Simulation summary

When MoO2Cl2 adsorbed on a full inhibitor layer of (dimethylamino)trimethylsilane (bound by SiMe3(NMe2) + H* → SiC3H9* + C2H7N; 3.1 per nm²), less one molecule per cell, on surface-hydroxylated (-111)-oriented monoclinic HfO2 carrying 2.3 terminally bound and 2.3 bridged OH per nm² (surface cell area 1.31 nm²) is calculated with transition-state theory on r2SCAN+rVV10 (remark: not checked against measurements; the reference layer relaxed to a lower form; with estimated vibrations), the Arrhenius Ea for molecular desorption at 400 °C is 1.93 eV, the log10 of the pre-exponential factor for molecular desorption in s⁻¹ at 400 °C is 17.1, the log10 of the rate constant for non-dissociative desorption in s⁻¹ at 250 °C is -1.6, the log10 of the rate constant for non-dissociative desorption in s⁻¹ at 400 °C is 2.6 and the log10 of the rate constant for non-dissociative desorption in s⁻¹ at 550 °C is 5.2.